First-principles data

r²SCAN gives the sodium chromium oxide NaCrO2 (I-4) a density ρ of 3.57 g/cc, a decomposition energy (negative if stable) of 354 meV/atom and a cohesive energy of 4.49 eV per atom. r²SCAN predicts that the lithium aluminum oxide LiAlO2 (C2/m) has an elastic shear modulus of 142.8 GPa and a modulus of elasticity of 336 GPa. PBEsol predicts that the magnesium rhenium hydride MgReH8 (C2/m) has a total magnetic moment per atom of 0.00 μB per atom. r²SCAN gives the thallium lutetium fluoride TlLuF6 (P21/m) a total magnetic moment per atom of 0.00 μB per atom. r²SCAN gives the sodium tantalum tungsten oxide NaTaWO6 (Imma) a density ρ of 5.81 g/cc, a decomposition energy (negative if stable) of 42 meV/atom and a cohesive energy of 6.39 eV per atom. r²SCAN gives the titanium ruthenium arsenide TiRuAs (P-62m) a density ρ of 8.31 g/cc, a cohesive energy of 5.39 eV per atom and an electronic density of states at the Fermi level N(EF) of 0.95 per eV per atom. r²SCAN predicts that the sodium niobium oxide Na3Nb5O10 (Amm2) has a ΔHf of -2.55 eV per atom. r²SCAN gives the Sr-Ir-Ga compound SrIr2Ga2 (I4/mmm) a volume per atom of 19.3 Å3/atom. PBE predicts that Li14Mg2Si3 (R3m) has a volume per atom of 16.3 Å3/atom. r²SCAN gives the gadolinium niobium nitride Gd2Nb3N5 (P63/mmc) a ΔHf of -1.47 eV per atom. r2SCAN+U gives CaCr2O4 spinel a density ρ of 4.21 g/cc and a decomposition energy (negative if stable) of 65 meV/atom. In experiments on CaCr2O4 (phase not stated), the density is 4.8 g/cm³ (pycnometry). r²SCAN gives the lithium manganese cobalt arsenide LiMnCoAs (F-43m) a highest magnetic moment on any atom of 3.59 μB, a magnetic polarization J of 0.97 T, an unsigned degree of spin polarisation at EF of 100 % and an energy change from FM to the most stable non-FM ordering of 137 meV per magnetic atom.